Calculated properties

OH- and H-covered (10-10) face of GaN (one OH on each topmost gallium, one H on each topmost nitrogen), etch step *Ga + *OH + HF(g) + H2O(g) → *Ga-F + H2O(g) + H2O(g) (HF turning OH into H2O, with H2O as the proton's relay), simulation cell of 0.99 nm²; r2SCAN+rVV10; slab valence band maximum (VBM) including surface states, relative to vacuum, before reaction -6.52 eV; E_LUMO (slab, before reaction, vs. vacuum) -3.64 eV; change in outward dipole moment per cell from the initial surface to the transition state 0.24 e Å
HfSiO4 on Si(001), Hf atom (bonded to 6 O at 1.93 to 2.31 Å; 7.0 Å into the amorphous HfSiO4 from the interface) in a stack; PBEsol ΔSCF on HSE06 geometries (remark: atoms' shifts narrowly missed their lab check; one small model of the interface; a final state kept from drawing electrons into an empty level; the frozen core made Hf's shifts 21% too large in test molecules); ΔEB(Hf 4f) referenced to the average line position inside the a-HfSiO4 layer -0.58 eV; Hf 4f XPS shift (initial-state part, referenced to the average peak position inside the amorphous HfSiO4 film) -0.69 eV; ΔBE(Hf 4f) from final-state screening (vs. a-HfSiO4 interior average) 0.11 eV
aqueous cleavage of the Si-O bond of Si(OH)3-OH by OH⁻, 3 additional explicit H₂O, etchant at 1 mol L⁻¹, associative reaction path; r2SCAN-D4/SMD//B3LYP-D4 (remark: this method missed its lab check; the change with temperature is unreliable); log10 of the Eyring rate constant per bond (s⁻¹) at 80 °C and 1 M etchant 5.2
Zn-doped tetragonal (P42/nmc) ZrO2 with Zn on 3.12% of cation sites and compensating vacancies on 1.56% of O sites, epitaxially strained to the (001) plane of the polar phase at -2% biaxial strain, in its own lowest-energy orientation, single Zr31ZnO63 SQS; PBEsol (remark: not checked against measurements); average ion-clamped dielectric constant ε∞ 5.53
amorphous InGaZnO4, O atom (neighbours Ga at 1.81 Å (which has 4 O), In at 2.06 Å (5 O), In at 2.14 Å (5 O); 2.72 Å from the defect) at interstitial H (charge -1; as H on metal; nearest metals In at 1.8 Å, In at 2.0 Å, Ga at 3.0 Å, Ga at 3.0 Å and In at 3.1 Å); r2SCAN (remark: not checked against measurements; a learned potential made the glass; usually not the lowest form at this charge; includes a lasting rearrangement of the glass; without the cell's charged background, about 0.2 eV higher per unit of positive charge; with the core hole its sign may differ); initial-state chemical shift of the O 1s binding energy from its mean in the defect-free film -0.47 eV; initial-state oxygen 1s core-electron binding energy minus that of the same atom without the defect -0.46 eV
Ge-terminated Si(001)-(2×1), clean apart from the reaction site, with Ge as the top atomic layer, reaction SiH2* → Si* + H2(g) (elimination from an adsorbed fragment; the group's H leaves with one of its own H atoms) bridging the two atoms of one dimer (Ge and Ge), A = 2.36 nm² per surface cell; r2SCAN+rVV10 (remark: not checked against measurements; a higher saddle may lie on the way); Ea 1.74 eV; Eb,rev referenced to the adsorbed products 0.28 eV
SiIN(CH3)2_ads → SiN(CH3)2_ads + I_ads on silicon-terminated Mo3Si(110); RPBE//rev-vdW-DF2 (remark: not checked against measurements); reaction energy E_rxn, non-interacting separate adsorbates 0.08 eV
hexagonal TaN (P-6m2), freestanding (10-10) thin film (t = 0.51 nm), asymmetric slab of 4 atomic layers, Ta-terminated top surface, T = 300 K, transport along [1-210]; RPBE on rescaled r2SCAN geometries (remark: not checked against measurements; a lower magnetic state may have been missed); Sharvin conductance per unit width 5.36 G₀/nm; ballistic conductance per unit area 0.809 ×10¹⁵ S/m²; ballistic conductance per area normalized to the bulk value 19.6; bulk-normalized conductivity (CRTA, same τ as bulk) 21.6
cubic Ir (Fm-3m), freestanding (111) thin film (t = 0.67 nm), 3 atomic layers thick, top surface covered by an ordered fluorine overlayer at 7.8 atoms nm⁻²; PBEsol on rescaled r2SCAN geometries (remark: this method missed its lab check on elements' work functions); average work function of the top and bottom surfaces 6.33 eV
adsorbate-free Ru(0001), surface Ru atom (bonded to 9 Ru, and to Al and C of the adsorbate; 0.1 Å above the adsorbate-free surface's top heavy atom; one of 2 alike) beside intact adsorbed AlMe2(OiPr), surface concentration Γ = 0.99 nm⁻²; PBEsol ΔSCF on r2SCAN+rVV10 geometries (remark: its lab check passed, but had no case like this; at best metastable, as a reacted form is lower); binding energy of the Ru 3d5/2 photoemission line (zero at the Fermi level, calibrated using one measured line) 279.72 eV; ΔEB(Ru 3d5/2) relative to the substrate line -0.27 eV
cubic Rh (Fm-3m), freestanding (110) thin film (t = 2.29 nm), 17-layer slab at 300 K, current in the [1-10] direction; r2SCAN (remark: not checked against measurements; magnetic here, unlike the bulk, perhaps spuriously; functionals differ widely on its moments); ballistic-limit G/W (chemical potential shift Δμ = -0.2 eV) 50.5 G₀/nm; ballistic-limit G/W (chemical potential shift Δμ = -0.1 eV) 50.9 G₀/nm; ballistic-limit G/W (chemical potential shift Δμ = +0.1 eV) 52.4 G₀/nm; ballistic-limit G/W (chemical potential shift Δμ = +0.2 eV) 51.7 G₀/nm
Rh(CH3CH(CH2)CH3)(PF3)2(ad) + H(ad) → Rh(PF3)2(ad) + CH3CH(CH3)CH3(ad) (RhAl(110) slab, Al/Rh termination); r2SCAN+rVV10//rev-vdW-DF2 (remark: this method puts whole depositions too far uphill); reaction energy E_rxn, non-interacting separate adsorbates -0.79 eV